First-principles data

compound  symmetry  method  result
Sr2Pd3P3  No. 71  r²SCAN  plasma frequency along the a axis 3.7 eV; ħω_p,b 3.4 eV; plasma energy along the c axis 1.9 eV
HfTaN  No. 129  PBEsol with spin–orbit coupling  Drude plasma energy 5.0 eV; rms electron speed at EF 0.53 ×10⁶ m/s; total DOS at the Fermi level (both spins) 0.47 per eV per atom; electron-phonon coupling parameter λep 0.51; transport electron-phonon coupling constant 0.61; λtr-weighted median phonon energy 17 meV
Zr10Ga6N  No. 162  r²SCAN  Drude plasma energy 2.5 eV; rms electron speed at EF 0.22 ×10⁶ m/s; total DOS at the Fermi level (both spins) 0.90 per eV per atom; electron-phonon coupling parameter λep 0.89; transport electron-phonon coupling constant 0.93; λtr-weighted median phonon energy 14 meV
Ca2MgPt2  No. 71  r²SCAN  Drude plasma energy 5.0 eV; rms electron speed at EF 0.71 ×10⁶ m/s; total DOS at the Fermi level (both spins) 0.42 per eV per atom; electron-phonon coupling parameter λep 0.22; transport electron-phonon coupling constant 0.21; λtr-weighted median phonon energy 12 meV
CaYPt2  No. 123  PBEsol with spin–orbit coupling  Drude plasma energy 5.8 eV; rms electron speed at EF 0.79 ×10⁶ m/s; total DOS at the Fermi level (both spins) 0.43 per eV per atom; electron-phonon coupling parameter λep 0.23; transport electron-phonon coupling constant 0.25; λtr-weighted median phonon energy 7.6 meV
BaNb4O6  No. 123  r²SCAN  Drude plasma energy 3.3 eV; rms electron speed at EF 0.52 ×10⁶ m/s; electron–phonon coupling-weighted log-average phonon energy ħω_log 30 meV; coupling-weighted RMS phonon energy 37 meV; λ⟨(ħω)²⟩ 350 meV²; phonon energy at which the cumulative electron-phonon coupling λ(ω) reaches half its total 29 meV
Sr2PdPt2  No. 71  PBEsol with spin–orbit coupling  Drude plasma energy 3.1 eV; rms electron speed at EF 0.48 ×10⁶ m/s; total DOS at the Fermi level (both spins) 0.38 per eV per atom; electron-phonon coupling parameter λep 0.21; transport electron-phonon coupling constant 0.19; λtr-weighted median phonon energy 11 meV
Nb3Si2  No. 127  r²SCAN  plasma frequency along the a axis 4.5 eV; plasma energy along the c axis 3.0 eV
Hf3B4  No. 71  r²SCAN  Drude plasma energy 4.4 eV; rms electron speed at EF 0.61 ×10⁶ m/s; total DOS at the Fermi level (both spins) 0.23 per eV per atom; electron-phonon coupling parameter λep 0.25; transport electron-phonon coupling constant 0.29; λtr-weighted median phonon energy 21 meV
TiNb4Mn5  No. 123  r²SCAN  plasma frequency along the a axis 4.9 eV; plasma energy along the c axis 4.4 eV
CaIrSi3  No. 107  PBEsol with spin–orbit coupling  Drude plasma energy 4.3 eV; rms electron speed at EF 0.56 ×10⁶ m/s; electron–phonon coupling-weighted log-average phonon energy ħω_log 20 meV; coupling-weighted RMS phonon energy 26 meV; λ⟨(ħω)²⟩ 380 meV²; phonon energy at which the cumulative electron-phonon coupling λ(ω) reaches half its total 21 meV
pyrite-type SiP2  Pa-3  r²SCAN  Drude plasma energy 2.8 eV; rms electron speed at EF 0.62 ×10⁶ m/s; electron–phonon coupling-weighted log-average phonon energy ħω_log 32 meV; coupling-weighted RMS phonon energy 37 meV; λ⟨(ħω)²⟩ 230 meV²; phonon energy at which the cumulative electron-phonon coupling λ(ω) reaches half its total 34 meV